First-principles data

Within HSE06+D3(BJ), a sheet of PbSnI6 (+4.8% biaxial strain in its plane) is found to have an ionization energy of 6.97 eV.
Within LDA, a two-dimensional crystal of antimony trisulfide (Sb₂S₃) (at the lattice parameters of Sb₂Se₃) is found to have an ionization energy of 5.59 eV.
A sheet of InBr3 was studied in BLYP, where its ionization energy equals 6.88 eV.
A two-dimensional crystal of ordered W₀.₅Mo₀.₅S₁.₅Se₀.₅ (uniaxial strain of -1.6% in the sheet plane, transverse to the shortest primitive vector) was studied in GGA-PBEsol (remark: doubtful), where its ionization energy equals 5.83 eV.
Within GGA-PBEsol, a two-dimensional crystal of ordered In₀.₅Ga₀.₅Se (biaxial strain ε_∥ = +1.5%) (remark: doubtful) is found to have an ionization energy of 5.82 eV.
Within GGA-PBE, a two-dimensional crystal of chromium sulfide bromide (CrSBr) (ε_yy = +2.4%, other strain components zero, y in-plane and ⊥ shortest lattice vector) is found to have an ionization energy of 5.96 eV.
Within HSE06@PBE, a sheet of HgBiSe2S is found to have an ionization energy of 5.60 eV.
A two-dimensional crystal of GeMgO₄Sn₂ (uniaxial strain ε_xx = +1.6%, x ∥ shortest lattice vector) was studied in HSE06@PBE (remark: doubtful), where its ionization energy equals 5.27 eV.
A two-dimensional crystal of S₄SnTi (at the lattice parameters of HfSnS₄) was studied in GGA-PBEsol, where its ionization energy equals 6.54 eV.
Within GGA-PBEsol, a sheet of Hf4ZrSe10 is found to have an ionization energy of 5.47 eV.
Within PW91, a two-dimensional crystal of IMgPZn (ε_yy = +3%, other strain components zero, y in-plane and ⊥ shortest lattice vector) (remark: doubtful) is found to have an ionization energy of 3.19 eV.
A two-dimensional crystal of molybdenum trisulfide (MoS₃) was studied in GGA-PBEsol, where its ionization energy equals 6.08 eV.